Calculated properties

Within HSE06@PBE, a (110)-oriented NaCl-type SrO surface (3.6 Å slab) is found to have an electron affinity of 1.19 eV. When SrO (Fm-3m) is measured, the electron affinity is 1 eV. Within r2SCAN+rVV10, a free-standing 2D crystal of Tl₂O (R3̄m) (1 monolayer) is found to have an electron affinity of 3.90 eV. a (0001)-oriented Ni₂O₃ surface (R3̄c) (8.8 Å slab) was studied in DFT-r2SCAN, where its electron affinity equals 4.88 eV. Within DFT-r2SCAN, the (10-10) surface of Mg2SnZn3S3Se3 (P31m) (12.1 Å film) is found to have an electron affinity of 3.32 eV. a (112̄0)-oriented YScInN₃ surface (P3m1) (8.4 Å slab) was studied in revPBE, where its electron affinity equals 2.27 eV. Within HSE06@PBE, a neutral Se-on-Te antisite (site 2 of 3) in a sheet of Sb4SeTe5 (20-atom cell) (remark: doubtful) is found to have an electron affinity of 4.38 eV. Within DFT-PBE, the (11-20) surface of Ga5PAs4 (R3m) (4.0 Å film) is found to have an electron affinity of 3.70 eV. The (11-20) surface of CdHgSe2 (P3m1) (4.3 Å film) was studied in DFT-PBE, where its electron affinity equals 3.62 eV. A free-standing 2D crystal of 2H-WTe₂ (P6₃/mmc) (2 monolayers) was studied in r2SCAN+rVV10, where its electron affinity equals 3.66 eV. Within DFT-PBE, a (111)-oriented fluorite CdF₂ surface (15.9 Å slab) is found to have an electron affinity of 5.28 eV. When CdF2 (fluorite, Fm-3m) is measured, the electron affinity is 4 eV (single crystal, photoemission yield). A free-standing 2D crystal of Sb₄Se₃Te₃ (Cm) (2 monolayers) was studied in HSE06+D3(BJ) (remark: doubtful), where its electron affinity equals 4.93 eV. Within RPBE, a sheet of In3GaS4 (remark: doubtful) is found to have an electron affinity of 4.30 eV. Within DFT-r2SCAN, a (112̄0)-oriented MgZnSe₂ surface (R3m) (12.4 Å slab) is found to have an electron affinity of 3.51 eV. a (100)-oriented InBAlAs₃ surface (Imm2) (7.6 Å slab) was studied in DFT-HSE06 (remark: doubtful: the step to a band edge, which was taken from another method's bands, may not hold here), where its electron affinity equals 4.28 eV. a (110)-oriented chalcopyrite AgGaS₂ surface (6.1 Å slab) was studied in PBE0@PBE, where its electron affinity equals 3.39 eV. a (112̄0)-oriented MgZnO₂ surface (R3m) (4.8 Å slab) was studied in DFT-PBE, where its electron affinity equals 3.43 eV.